Calculated properties

## NiHfSi$_4$ (R$\bar{3}$m)
PBEsol results
formation energy from the elements: -0.43 eV/atom

## SnLi$_2$MgTe$_4$ (I$\bar{4}$)
r2SCAN results
formation energy from the elements: -0.80 eV/atom

## TaNb2Mn (Immm)
MACE-MPA-0 (machine-learned potential) results
formation energy from the elements: -0.06 eV/atom

## LiLaYC3O9F (P3m1)
r2SCAN results
formation energy from the elements: -2.55 eV/atom

## PbInTe (R$\bar{3}$m)
LDA results
remark: doubtful: it includes the strain energy of another functional's geometry
formation energy from the elements: -0.02 eV/atom

## SnOsBe (I4mm)
TM results
formation energy from the elements: -0.05 eV/atom

## GaNi$_2$V (P4/mmm)
MS0 results
remark: doubtful: it includes the strain energy of another functional's geometry
formation energy from the elements: -0.30 eV/atom

## Er$_2$CaS$_3$ (P$\bar{3}$m1)
PET-OMat-S (machine-learned potential) results
formation energy from the elements: -2.02 eV/atom